SnCdK2S4 in C2, neutral native K interstitial, 32 atoms per supercell
functional: r2SCAN+rVV10
net spin moment of the cell: 1 μB
largest spin moment on one atom: 0.205 μB

CaGe2O5 in Pbam, substitutional Au on the Ca site, site fraction 1/4
functional: vdW-DF-cx
net spin moment of the cell: 0.999 μB
largest spin moment on one atom: 0.514 μB

Cu2Co8NbTi in Cm, substitutional Pd on the Cu site (next to 12 Co, 3 Cu and 1 Nb), site fraction 1/6
functional: DFT (PBEsol)
remark: doubtful: two programs disagree under PBEsol
net spin moment of the cell: 21.78 μB

ZnBaSe2 in P4_2/m, substitutional Ga on the Zn site, site fraction 1/8
functional: DFT (r2SCAN)
net spin moment of the cell: 1 μB
largest spin moment on one atom: 0.223 μB